First-principles data

Oᵢ in RhAl (rhodium aluminide) [Pm3̄m, no. 221] (most stable site, O next to 2 Al, O taken from O2 gas) was studied in r2SCAN+rVV10 on rescaled r2SCAN geometries (remark: not checked against measurements), where its solution energy (without zero-point energy) equals 0.27 eV and its solution energy (with zero-point energy from r2SCAN) equals 0.30 eV.

Within r2SCAN, Fᵢ in TiAl (titanium aluminide) [P4/mmm, no. 123] (most stable site, F next to 1 Al and 4 Ti, F taken from HF with release of H2) (remark: not checked against measurements; run without spin, though r2SCAN would give the crystal moments) is found to have a solution energy (without zero-point energy) of 0.76 eV and a solution energy (with zero-point energy) of 0.71 eV.

The S–vacancy complex in Pd (palladium) [Fm3̄m, no. 225] (S next to 8 Pd, including the vacancy's formation, S taken from H2S with release of H2) was studied in PBEsol on rescaled r2SCAN geometries (remark: not checked against measurements; run without spin, though r2SCAN would give the crystal moments), where its solution energy (without zero-point energy) equals 0.11 eV and its solution energy (with zero-point energy from r2SCAN) equals 0.01 eV.

Fluorine trapped by the aluminum vacancy in TiAlN₂ [I4₁/amd, no. 141] (F next to 1 Al and 2 Ti and 4 N, one Ti atom moved from its own site to a site of Al, including the vacancy's formation, F taken from F2 gas, removed Al referred to the pure element) was studied in PBEsol on rescaled r2SCAN geometries (remark: not checked against measurements), where its solution energy (without zero-point energy) equals 2.27 eV and its solution energy (with zero-point energy from r2SCAN) equals 2.32 eV.

Within r2SCAN+rVV10, one HF molecule in fluorosilicate glass (SiOF) with 7% F (modelled as Si36F8O68) (at one cell's lowest site, centred 2.51 Å from the nearest atom of the undisturbed glass, closest contact H to F 1.76 Å) (remark: not checked against measurements; the glass is a bond-switching model) is found to have a solution energy (from the free gas, negative if bound) of -0.48 eV and a zero-point correction to the solution energy of 0.07 eV.

Within r2SCAN+rVV10 on r2SCAN geometries, a single Mo impurity atom in a borosilicate glass of composition four B to 15 Si (charge +1, Fermi level at mid-gap, mean over cells' lowest sites) (remark: not checked against measurements; the glass is a bond-switching model) is found to have a solution energy (against bulk Mo) of 4.27 eV and a solution energy (against a free Mo atom) of -1.72 eV.

Within r2SCAN, Hf_Al in Al₃Sc (scandium trialuminide) [Pm3̄m, no. 221] (rich limits set by the pure elements or spontaneous vacancies, ignoring other compounds) (remark: not checked against measurements) is found to have a solution energy (Al-rich, Hf from bulk Hf) of 1.24 eV and a solution energy (Sc-rich, Hf from bulk Hf) of 0.58 eV.

Within rev-vdW-DF2 on r2SCAN+rVV10 geometries, one CH4 molecule in organosilicate glass (SiCOH) with one methyl group to each Si (modelled as Si22C22O33H66) (at one cell's lowest site, centred 2.64 Å from the nearest atom of the undisturbed glass, closest contact H to H 2.31 Å) (remark: not checked against measurements; the glass is a bond-switching model) is found to have a solution energy (from the free gas, negative if bound) of -0.25 eV.

One Xe atom in amorphous SiCN:H with a hydrogen content of 39 at.% (simulation cell Si₃₆N₂₂C₂₈H₅₄) (at one cell's lowest site, centred 2.11 Å from the nearest atom of the undisturbed glass, closest contact Xe to H 2.76 Å) was studied in rev-vdW-DF2 on r2SCAN+rVV10 geometries (remark: not checked against measurements; the glass is a bond-switching model), where its solution energy (from the free gas, negative if bound) equals 0.27 eV.

Within RPBE on r2SCAN geometries, a Mn dopant on a C site in TaC [Fm-3m, no. 225] (remark: not checked against measurements) is found to have a solution energy (against bulk Mn and diamond) of 4.93 eV.

Within RPBE on rescaled r2SCAN geometries, O trapped at a vacancy of Ta in Ta2N [P-31m] (O next to 5 Ta and 2 N, including the vacancy's formation, O taken from H2O with release of H2, removed Ta referred to the pure element) (remark: not checked against measurements) is found to have a solution energy (without zero-point energy) of 1.98 eV and a solution energy (with zero-point energy from r2SCAN) of 1.77 eV.

an Y atom dissolved interstitially in amorphous Si₄O₅N₂ (charge 0, mean over cells' lowest sites) was studied in r2SCAN (remark: not checked against measurements; a learned potential made the glass; an electronic state is unsure), where its solution energy (against bulk Y) equals -1.99 eV and its solution energy (against a free Y atom) equals -6.10 eV.